Computed values

Within r2SCAN+rVV10 with PBEsol's Born charges and ε∞, perovskite-phase KNbO3 ((111) film, +2% equibiaxial in-plane strain, Cm phase, pseudocubic axes labelled so that a ≤ b ≤ c, single-domain at 0 K and fixed strain) (remark: this method missed its lab check; r2SCAN+rVV10 missed a lab check of how strain shifts anatase's soft mode) is found to have a polarisation response to a 1 MV/cm field normal to the film, in the more polarisable sense of 2.54 μC/cm2 and an out-of-plane W_st at 1 MV/cm (softer field polarity) of 1.27 J/cm³.